Computed values

formula, system, functional, remark, kinetic energy of ZnCl₂ along the surface normal at t = 26.8 fs [eV], kinetic energy of ZnCl₂ along the surface normal at t = 55.3 fs [eV], kinetic energy of ZnCl₂ along the surface normal at t = 92.8 fs [eV], kinetic energy of ZnCl₂ along the surface normal at t = 140.8 fs [eV], kinetic energy of ZnCl₂ along the surface normal at t = 202.3 fs [eV], kinetic energy of ZnCl₂ along the surface normal at t = 271.3 fs [eV]
"reconstructed amorphous InGaZnO₄ with OH, plus 6.9 HCl per nm²", "recoil ejection of ZnCl2 from the surface, COM kick to ZnCl₂ along the outward normal, E_recoil = 2.843 eV, 2 Zn-Cl bonds to slab, group's Zn at depth 2.13 Å from topmost atom, A_cell = 1.16 nm², T = 0 K, one run", r²SCAN molecular dynamics, "may be off, as the trajectory didn't conserve energy well; a learned potential made the glass", 2.41, 1.68, 1.00, 0.58, 0.40, 0.35